Calculated properties

tetragonal Rh2CuAl4 (P4/mmm) was studied in r²SCAN (remark: doubtful), where its density of states within about 0.2 eV of the Fermi energy equals 0.373 states/eV per atom.
orthorhombic PtCd3 (Pmmm) (fixed PtAu3 cell) was studied in LDA (VWN), where its density of states within about 0.2 eV of the Fermi energy equals 0.284 states/eV per atom and its Fermi-surface average of vF equals 10.46 10⁵ m/s.
Zn2CuAl (Cmmm) was studied in r²SCAN, where its density of states within about 0.2 eV of the Fermi energy equals 0.265 states/eV per atom, its Fermi-surface average of vF equals 10.71 10⁵ m/s, its Drude ħω_p (rms average over x, y and z) equals 8.627 eV and its orientationally averaged ρλ figure of merit equals 8.307 10⁻¹⁶ Ω m².
tetragonal LaRuZnB2 (I-4m2) was studied in vdW-DF, where its density of states within about 0.2 eV of the Fermi energy equals 0.731 states/eV per atom.
3R-TaS2 ((0001)-plane biaxial strain: -1%) was studied in MS-PBEl, where its density of states within about 0.2 eV of the Fermi energy equals 0.725 states/eV per atom and its Fermi-surface average of vF equals 2.789 10⁵ m/s.
Within WC, hexagonal CaRhP (P6_3/mmc) (fixed CaAuP cell) is found to have a density of states within about 0.2 eV of the Fermi energy of 0.772 states/eV per atom and a max. atomic spin moment ms of 0.000 μB.
Within optB86b-vdW, AgCuBi (I4mm) is found to have a density of states within about 0.2 eV of the Fermi energy of 0.289 states/eV per atom and a Fermi-surface average of vF of 10.73 10⁵ m/s.
hexagonal ScZn2 (P6/mmm) ((0001)-plane biaxial strain: -3%, cell clamped out of plane) was studied in LDA, where its density of states within about 0.2 eV of the Fermi energy equals 0.680 states/eV per atom, its Fermi-surface average of vF equals 4.620 10⁵ m/s, its E_strained − E_unstrained equals 29.33 meV atom⁻¹ and its average in-plane normal stress (+ tensile, − compressive) equals -10.43 GPa.
Within PBEsol+U, rutile CrO2 (P42/mnm) (remark: not the ground state) is found to have a density of states within about 0.2 eV of the Fermi energy of 0.213 states/eV per atom and a max. atomic spin moment ms of 2.076 μB.
rhombohedral La2Al2S (R-3m) (fixed La2Al2Se cell) was studied in mBEEF, where its density of states within about 0.2 eV of the Fermi energy equals 0.408 states/eV per atom.
Within WC, D022 VAl3 ((110)-plane biaxial strain: +1%) is found to have a density of states within about 0.2 eV of the Fermi energy of 0.255 states/eV per atom and a Fermi-surface average of vF of 1.989 10⁵ m/s.
Within r²SCAN, tetragonal NbCu (P4/mmm) is found to have a density of states within about 0.2 eV of the Fermi energy of 0.792 states/eV per atom and a Fermi-surface average of vF of 5.599 10⁵ m/s.
Within HSE06, LaSc2NC2 (P-3m1) is found to have a density of states within about 0.2 eV of the Fermi energy of 0.728 states/eV per atom.
tetragonal TiAuIn2 (P4/mmm) (uniaxial strain ∥ [001]: -2.4%) was studied in HSE06, where its density of states within about 0.2 eV of the Fermi energy equals 0.431 states/eV per atom, its Fermi-surface average of vF equals 5.257 10⁵ m/s, its E_strained − E_unstrained equals 3.657 meV atom⁻¹ and its uniaxial tensile stress (negative in compression) equals -2.797 GPa.
Within vdW-DF3-opt1, tetragonal AgCuCdPbSe4 (I-4) is found to have a density of states within about 0.2 eV of the Fermi energy of 0.259 states/eV per atom.
Within HSE06, hexagonal Ba2Zn2SiGe (P-6m2) is found to have a density of states within about 0.2 eV of the Fermi energy of 0.129 states/eV per atom, a polycrystalline shear modulus in the Voigt-Reuss-Hill approximation of 33.90 GPa, a Young's modulus E in the Hill approximation of 81.25 GPa, an elastic stiffness coefficient c11 of 100.9 GPa, an elastic stiffness coefficient c12 of 18.62 GPa and an elastic stiffness coefficient c13 of 24.56 GPa.
Within r2SCAN+SOC, trigonal VMo2SiC4 (P3m1) is found to have a density of states within about 0.2 eV of the Fermi energy of 0.359 states/eV per atom.
Within HSE06, monoclinic GaIn3As4 (P2/m) (P = 1.5 GPa) is found to have a density of states within about 0.2 eV of the Fermi energy of 0.269 states/eV per atom.
orthorhombic V3Au5 (Amm2) (fixed V3Ir5 cell) was studied in r²SCAN (remark: doubtful), where its density of states within about 0.2 eV of the Fermi energy equals 0.635 states/eV per atom, its spin polarization around the Fermi energy equals 31.77 % and its max. atomic spin moment ms equals 1.872 μB.
LaCaNiCu (Amm2) was studied in v2-sregTM, where its density of states within about 0.2 eV of the Fermi energy equals 0.769 states/eV per atom.
monoclinic Rb4NbO4 (C2/m) was studied in r2SCAN+rVV10, where its density of states within about 0.2 eV of the Fermi energy equals 0.570 states/eV per atom.
rhombohedral Al5P3BiSb (R3m) was studied in SOGGA, where its density of states within about 0.2 eV of the Fermi energy equals 0.099 states/eV per atom.
Within GGA-PBEsol, trigonal Co3AlNi2 (P3m1) is found to have a density of states within about 0.2 eV of the Fermi energy of 0.988 states/eV per atom, a spin polarization around the Fermi energy of -39.04 %, a polycrystalline shear modulus in the Voigt-Reuss-Hill approximation of 95.88 GPa, a Young's modulus E in the Hill approximation of 248.6 GPa, an elastic stiffness coefficient c11 of 326.4 GPa and an elastic stiffness coefficient c12 of 155.9 GPa.
monoclinic Ir2CoNi (C2/m) (uniaxial strain ∥ [100]: -0.75%) was studied in GGA-PBEsol, where its density of states within about 0.2 eV of the Fermi energy equals 1.363 states/eV per atom, its Fermi-surface average of vF equals 3.281 10⁵ m/s, its spin polarization around the Fermi energy equals -13.27 %, its max. atomic spin moment ms equals 1.496 μB, its E_strained − E_unstrained equals 0.985 meV atom⁻¹ and its uniaxial tensile stress (negative in compression) equals -3.465 GPa.